| Formula | Symmetry | Case | Method | Remark | Result |
|---|---|---|---|---|---|
| cubic ordered ZnSe0.25S0.75 | P-43m | iron interstitial, chemically ordered alloy | DD-RSH-CAM | a lower state may be missing; this method missed its lab check on levels | emission FWHM at 300 K for hole capture in charge state +1 0.40 eV |
| cubic ordered Mg0.75Cd0.25Te | P-43m | palladium substituting for magnesium, chemically ordered alloy | DD-RSH-CAM | - | emission linewidth at 300 K for electron capture by the 0 charge state 0.28 eV |